Computed values

amorphous SiO2 with 4.1 OH groups/nm², C atom (in C4H12N, which has no bond to the surface; bonded to 3 H and C; one of 3 alike) of reacted tBuNH2 (turned into C4H12N (with H from the slab, with no bond to the surface)), adsorbed at a surface density of 0.69 × 10¹⁴ per cm²
functional: r2SCAN ΔSCF on r2SCAN+rVV10 geometries
remark: its lab check passed, but had no case like this; one small patch, and a learned potential made the glass; the surface is metastable, as it has a lower form; other products may be lower
C 1s BE (vs. E_vac of the adsorbate-free surface, one-point calibration to experiment): 290.75 eV

bare CoSi2(111), ending in a Si-Co-Si trilayer, C atom (in C3H5O; bonded to O and C, and to Co of the surface) of reacted EtCOOH (split into C3H5O (on Co and Si) and OH (on Si)), coverage 0.91 per nm²
functional: RPBE ΔSCF on r2SCAN+rVV10 geometries
remark: its lab check passed, but had no case like this; other products may be lower
C 1s core-level binding energy (CLBE, Fermi-level reference, aligned to one measured peak): 284.99 eV

Ru(0001) (clean surface), C atom (in CO; bonded to O, and to Ru of the surface) of reacted COS (split into CO (on Ru) and S (on Ru)), adsorbed at a surface density of 0.99 × 10¹⁴ per cm²
functional: RPBE ΔSCF on r2SCAN+rVV10 geometries
remark: its lab check passed, but had no case like this; other products may be lower
C 1s core-level binding energy (CLBE, Fermi-level reference, aligned to one measured peak): 285.44 eV

Cu(111) (clean surface), C atom (bonded to O and W; one of 4 alike) of intact adsorbed W(CO)6, adsorbed at a surface density of 1.14 × 10¹⁴ per cm²
functional: RPBE ΔSCF on r2SCAN+rVV10 geometries
remark: its lab check passed, but had no case like this; at best metastable, as a reacted form is lower
C 1s core-level binding energy (CLBE, Fermi-level reference, aligned to one measured peak): 286.10 eV

Rh(111) (clean surface), C atom (bonded to 3 H and N; one of 6 alike) of intact adsorbed ZrCp(NMe2)3, adsorbed at a surface density of 1.01 × 10¹⁴ per cm²
functional: PBEsol ΔSCF on r2SCAN+rVV10 geometries
remark: its lab check passed, but had no case like this
C 1s core-level binding energy (CLBE, Fermi-level reference, aligned to one measured peak): 285.30 eV

bare α-Al2O3(0001), C atom (in C6H16NSi; bonded to 3 H and C; one of 4 alike) of reacted SiH3(NiPr2) (split into C6H16NSi (on Al and O) and H (on Al)), coverage 0.73 per nm²
functional: PBEsol ΔSCF on r2SCAN+rVV10 geometries
remark: its lab check passed, but had no case like this; other products may be lower
C 1s BE (vs. E_vac of the adsorbate-free surface, one-point calibration to experiment): 289.96 eV

bare, unpassivated (110) NiAl, C atom (bonded to O and Ni, and to Ni of the surface; one of 2 alike) of intact adsorbed Ni(CO)4, adsorbed at a surface density of 1.08 × 10¹⁴ per cm²
functional: RPBE ΔSCF on r2SCAN+rVV10 geometries
remark: its lab check passed, but had no case like this; partly dissociated, with a bond stretched by over 18%; at best metastable, as a reacted form is lower
C 1s core-level binding energy (CLBE, Fermi-level reference, aligned to one measured peak): 285.95 eV

bare, unpassivated (10-10) AlN, C atom (bonded to 3 H and C) of intact adsorbed acetic acid, adsorbed at a surface density of 1.08 × 10¹⁴ per cm²
functional: r2SCAN ΔSCF on r2SCAN+rVV10 geometries
remark: its lab check passed, but had no case like this; at best metastable, as a reacted form is lower
C 1s BE (vs. E_vac of the adsorbate-free surface, one-point calibration to experiment): 288.87 eV

hydroxylated anatase TiO2(001) at a terminal OH coverage of 4.7 nm⁻², C atom (in C9H21O3Ti; bonded to 3 H and C; one of 6 alike) of the adsorbed product of the step O-H* + Ti(OiPr)4 → O-Ti(OiPr)3* + iPrOH, adsorbed at a surface density of 0.78 × 10¹⁴ per cm²
functional: HSE06 ΔSCF on r2SCAN+rVV10 geometries
remark: its lab check passed, but had no case like this; the real surface's full reconstruction is left out; the product may have lower forms
C 1s BE (vs. E_vac of the adsorbate-free surface, one-point calibration to experiment): 289.78 eV

gaseous tetramethoxotin (Sn(OMe)4), C atom (bonded to 3 H and O; one of 4 alike), molecule in vacuo
functional: HSE06 ΔSCF on r2SCAN+rVV10 geometries
C 1s CEBE (vs. vacuum, calibrated to one measured line): 292.11 eV
C 1s binding energy shift relative to C bonded to 4 H in gas-phase CH4: 1.27 eV

gaseous tricarbonyl(nitrosyl)cobalt (Co(CO)3(NO)), C atom (bonded to O and Co; one of 3 alike), isolated molecule
functional: HSE06 ΔSCF on r2SCAN+rVV10 geometries
C 1s CEBE (vs. vacuum, calibrated to one measured line): 294.28 eV
C 1s binding energy shift relative to C bonded to 4 H in gas-phase CH4: 3.44 eV

OH-terminated m-HfO2(001) (7.6 bridging OH nm⁻²), C atom (in C8H25HfN4; bonded to 3 H and N; C-N 1.47 Å; one of 2 alike) of reacted Hf(NMe2)4 (turned into C8H25HfN4 (with H from the slab, on Hf and O)), adsorbed at a surface density of 0.95 × 10¹⁴ per cm²
functional: PBEsol ΔSCF on r2SCAN+rVV10 geometries
remark: its lab check passed, but had no case like this; other products may be lower
C 1s BE (vs. E_vac of the adsorbate-free surface, one-point calibration to experiment): 289.93 eV

bare InP(110), C atom (in C2H6N; bonded to 3 H and N; one of 2 alike) of the adsorbed product of the step Hf(NMe2)4 → Hf(NMe2)3* + NMe2*, coverage 0.68 per nm²
functional: PBEsol ΔSCF on r2SCAN+rVV10 geometries
remark: its lab check passed, but had no case like this; the product may have lower forms
C 1s BE (vs. E_vac of the adsorbate-free surface, one-point calibration to experiment): 289.59 eV

Si(100)-(2×1), with one OH and one H on each dimer, and every OH on the same side of the row, C atom (in C5H8O2; bonded to O and 2 C, and to Si of the surface) of reacted acetylacetone (enol) (inserted into a surface Si-Si bond), coverage 0.85 per nm²
functional: r2SCAN ΔSCF on r2SCAN+rVV10 geometries
remark: other products may be lower
C 1s BE (vs. E_vac of the adsorbate-free surface, one-point calibration to experiment): 290.60 eV

(111) surface of TiN with a full oxygen overlayer where the next nitrogen layer would lie and hydrogen on every third oxygen atom, C atom (bonded to 2 H, C and Al; one of 3 alike) of intact adsorbed AlEt3, adsorbed at a surface density of 1.08 × 10¹⁴ per cm²
functional: RPBE ΔSCF on r2SCAN+rVV10 geometries
remark: its lab check passed, but had no case like this; an idealized termination; the hole is probably overscreened in this small cell
C 1s core-level binding energy (CLBE, Fermi-level reference, aligned to one measured peak): 283.68 eV

Ir(111) with a quarter monolayer of O adsorbed at fcc hollows in a (2×2) pattern, C atom (in C2H5O; bonded to 2 H, O and C) of reacted Si(OEt)4 (split into C6H15O3Si (on Ir and O) and C2H5O (on Ir)), adsorbed at a surface density of 0.98 × 10¹⁴ per cm²
functional: PBEsol ΔSCF on r2SCAN+rVV10 geometries
remark: its lab check passed, but had no case like this; other products may be lower
C 1s core-level binding energy (CLBE, Fermi-level reference, aligned to one measured peak): 284.79 eV

bare, unpassivated (100) MgO, C atom (in C2H3O2; bonded to 2 O and C) of reacted acetic acid (split into C2H3O2 (on Mg) and H (on O)), adsorbed at a surface density of 0.71 × 10¹⁴ per cm²
functional: PBEsol ΔSCF on r2SCAN+rVV10 geometries
remark: other products may be lower; less sure, as electrons probably drifted into a level that the hole pulls down
C 1s BE (vs. E_vac of the adsorbate-free surface, one-point calibration to experiment): 292.76 eV

gaseous pentacarbonyliron (Fe(CO)5), C atom (bonded to O and Fe; the higher in binding energy of 2 such; one of 2 alike), molecule in vacuo
functional: RPBE ΔSCF on r2SCAN+rVV10 geometries
C 1s CEBE (vs. vacuum, calibrated to one measured line): 293.90 eV
C 1s binding energy shift relative to C bonded to 4 H in gas-phase CH4: 3.06 eV

Mo(110)-(2×1)-O (θ = 1/2, 3-fold hollow sites), C atom (bonded to H and 2 N; C-N 1.33 Å) of intact adsorbed 1,2,4-triazole, adsorbed at a surface density of 0.89 × 10¹⁴ per cm²
functional: PBEsol ΔSCF on r2SCAN+rVV10 geometries
remark: its lab check passed, but had no case like this
C 1s core-level binding energy (CLBE, Fermi-level reference, aligned to one measured peak): 286.17 eV

Ge(100)-(2×1) with every dimer capped by one OH and one H, the OH groups aligned on one side of the row, C atom (in C3H9Si; bonded to 3 H and Si; one of 3 alike) of reacted SiMe3Cl (split into C3H9Si (on O) and Cl (with no bond to the surface)), adsorbed at a surface density of 0.78 × 10¹⁴ per cm²
functional: PBEsol ΔSCF on r2SCAN+rVV10 geometries
remark: its lab check passed, but had no case like this; other products may be lower
C 1s BE (vs. E_vac of the adsorbate-free surface, one-point calibration to experiment): 289.14 eV

bare β-Si3N4(0001), C atom (in C2H3O; bonded to 3 H and C) of reacted acetic acid (split into C2H3O (on N and Si) and OH (on Si)), coverage 0.67 per nm²
functional: r2SCAN ΔSCF on r2SCAN+rVV10 geometries
remark: its lab check passed, but had no case like this; the surface is metastable, as it has a lower form; other products may be lower
C 1s BE (vs. E_vac of the adsorbate-free surface, one-point calibration to experiment): 291.24 eV

bare, unpassivated (110) RuAl, C atom (bonded to 2 H, and to 2 Ru and Al of the surface) of intact adsorbed CH2, adsorbed at a surface density of 1.00 × 10¹⁴ per cm²
functional: PBEsol ΔSCF on r2SCAN+rVV10 geometries
remark: its lab check passed, but had no case like this
C 1s core-level binding energy (CLBE, Fermi-level reference, aligned to one measured peak): 283.30 eV

W(110) (clean surface), C atom (bonded to 3 H and Si; one of 2 alike) of intact adsorbed SiMe2(NMe2)2, adsorbed at a surface density of 0.88 × 10¹⁴ per cm²
functional: r2SCAN ΔSCF on r2SCAN+rVV10 geometries
remark: its lab check passed, but had no case like this; at best metastable, as a reacted form is lower
C 1s core-level binding energy (CLBE, Fermi-level reference, aligned to one measured peak): 284.63 eV

clean amorphous InGaZnO4 surface, C atom (bonded to 3 H and C; C-C 1.54 Å) of intact adsorbed GaEt3, adsorbed at a surface density of 0.86 × 10¹⁴ per cm²
functional: PBEsol ΔSCF on r2SCAN+rVV10 geometries
remark: its lab check passed, but had no case like this; one small patch, and a learned potential made the glass; partly dissociated, with a bond stretched by over 18%; at best metastable, as a reacted form is lower
C 1s BE (vs. E_vac of the adsorbate-free surface, one-point calibration to experiment): 290.82 eV

gaseous tris(dimethylamido)(methyl)tin (SnMe(NMe2)3), C atom (bonded to 3 H and Sn), molecule in vacuo
functional: RPBE ΔSCF on r2SCAN+rVV10 geometries
C 1s CEBE (vs. vacuum, calibrated to one measured line): 289.87 eV
C 1s binding energy shift relative to C bonded to 4 H in gas-phase CH4: -0.97 eV

bare, unpassivated (110) GaAs, C atom (bonded to 2 O and C) of intact adsorbed acetic acid, adsorbed at a surface density of 0.74 × 10¹⁴ per cm²
functional: HSE06 ΔSCF on r2SCAN+rVV10 geometries
remark: its lab check passed, but had no case like this; less sure, as electrons probably drifted into a level that the hole pulls down
C 1s BE (vs. E_vac of the adsorbate-free surface, one-point calibration to experiment): 294.04 eV

gaseous trimethylaluminium (AlMe3), C atom (bonded to 3 H and Al; one of 3 alike), molecule in vacuo
functional: r2SCAN ΔSCF on r2SCAN+rVV10 geometries
remark: its lab check passed, but lacked some of these elements
C 1s CEBE (vs. vacuum, calibrated to one measured line): 289.45 eV
C 1s binding energy shift relative to C bonded to 4 H in gas-phase CH4: -1.39 eV
ΔBE_initial(C 1s) vs. C bonded to 4 H in CH4(g): -0.50 eV
C 1s BE shift due to final-state effects, referenced to C with 4 bonded H neighbors in CH4 vapor: -0.89 eV